First-principles data

near-interface Ge dangling bond (back bonds: 2 Ge, 1 O) in GeO2 on Ge(001) (0.9 Å into the Ge from interface 1, total charge 0, reaction: Ge• + NH3 → Ge-NH2 + H) was studied in LC-ωPBE (remark: one path at one site in one model; the dangling bond's spin starts on another atom; the bonds that change differ from those named; the released atom ends up bonded, not free; not checked against measurements), where its energy of the initial state relative to the neutral dangling bond alone and NH3 in the gas equals -0.53 eV, its energy of the transition state relative to the neutral dangling bond alone and NH3 in the gas equals 1.31 eV and its energy of the final state relative to the neutral dangling bond alone and NH3 in the gas equals 0.69 eV.
Within r2SCAN, a three-Ga-backed As dangling-bond trap near the HfO2-on-GaAs(110) interface (1.2 Å into the GaAs from interface 2, the lower (110) face of GaAs against HfO2, total charge 0, reaction: As• + NH3 → As-NH2 + H) (remark: one path at one site in one model; the released atom ends up bonded, not free; not checked against measurements) is found to have an energy of the initial state relative to the neutral dangling bond alone and NH3 in the gas of -0.42 eV and an energy of the final state relative to the neutral dangling bond alone and NH3 in the gas of 1.50 eV.